First-principles data

Crystal	Functional	ΔE vs. initial structure [eV]
Si: silicon with 2 B and 1 Pt added, and 1 Si removed, in charge state −2, structure bae8dd	PBEsol	0.21